Computed values

crystal & space group & case & theory & remark & result \\
\hline
Rb$_{5}$AuH$_{4}$ & C2/m, no. 12 & - & r2SCAN+rVV10 & - & electric field gradient V$_{zz}$ at Au -3.74 ×10²¹ V/m²; EFG asymmetry (Au) 0.68; abs(C$_{Q}$) for Au 49.5 MHz; max. NQR freq. (Au) 26.6 MHz \\
CeUO$_{4}$ & R-3m, no. 166 & - & r2SCAN+U shifted to the HSE06 gap & - & direct optical absorption coefficient α at λ = 589 nm 17 per μm \\
BaHg$_{4}$F$_{12}$ & Im-3m, no. 229 & - & r²SCAN & - & electric field gradient V$_{zz}$ at Hg -8.89 ×10²¹ V/m²; EFG asymmetry (Hg) 0.00; abs(C$_{Q}$) for Hg 83.2 MHz; max. NQR freq. (Hg) 41.6 MHz \\
MoMnRuAl & F-43m, no. 216 & - & r²SCAN & - & asymptotic Curie temperature -1150 K \\
SrSn(PO$_{4}$)$_{2}$ & C2/c, no. 15 & Sn self-interstitial, in the growth that favours it most & r2SCAN with HSE06 band edges & further charges may be stable & charge-state +1 formation energy (E$_{F}$ at the VB maximum) -0.01 eV \\
BaSnBi & Cmcm & - & r2SCAN+rVV10 & - & T$_{vis}$ of a 10 nm film 22 % \\
TlHgAsS$_{3}$ & Cmce, no. 64 & - & HSE06 + SOC & - & intrinsic carrier concentration at 900 K 4e+14 cm^-3 \\
YCoPdGe$_{2}$ & I-4m2, no. 119 & - & r2SCAN + SOC & - & magnetic anisotropy energy density 0.11 MJ/m³; anisotropy energy E$_{ani}$ 0.060 meV per magnetic atom \\
La2IrCuGe4 & Amm2 & 193Ir Mössbauer spectrum & r²SCAN & - & quadrupole splitting ΔE$_{Q}$ of Ir 0.49 mm/s; electric field gradient V$_{zz}$ at Ir 3.04 ×10²¹ V/m²; EFG asymmetry (Ir) 0.49 \\
MnRh2Ir & P4/mmm & - & r2SCAN + SOC & - & magnetic anisotropy energy density 7.19 MJ/m³; anisotropy energy E$_{ani}$ 2.5 meV per magnetic atom \\
Fe2Ni9Al & P4/mmm & - & r2SCAN + SOC & - & magnetic anisotropy energy density -0.13 MJ/m³; anisotropy energy E$_{ani}$ -0.011 meV per magnetic atom \\
Ba$_{3}$Al$_{2}$P$_{4}$ & Pnma, no. 62 & - & HSE06 + SOC & - & undoped conductivity σ divided by scattering time τ at 900 K 3.1e-05 ×10¹⁸ per Ω m s \\
Ti$_{2}$Pt$_{2}$GaSb & I-42d, no. 122 & - & HSE06 + SOC & - & undoped Seebeck coefficient at 600 K -78 μV/K; undoped Seebeck coefficient at 900 K -84 μV/K \\
Cu$_{2}$AuSbS$_{4}$ & I-42m, no. 121 & conduction electrons & HSE06 + SOC & - & thermoelectric power at 900 K and a carrier density of 1e+18 cm⁻³ -119 μV/K; thermoelectric power at 900 K and a carrier density of 1e+19 cm⁻³ -208 μV/K; thermoelectric power at 900 K and a carrier density of 1e+20 cm⁻³ -164 μV/K \\
GaIrO$_{4}$ & P2$_{1}$/c, no. 14 & - & r²SCAN & - & DOS(E$_{F}$) (with SOC) 0.12 per eV per atom \\
LiY$_{2}$Si$_{2}$ & P4/mbm, no. 127 & - & r²SCAN & - & electric field gradient V$_{zz}$ at Li 0.08 ×10²¹ V/m²; EFG asymmetry (Li) 0.00; abs(C$_{Q}$) for Li 0.074 MHz; max. NQR freq. (Li) 0.037 MHz; electric field gradient V$_{zz}$ at Y 6.16 ×10²¹ V/m²; EFG asymmetry (Y) 0.53 \\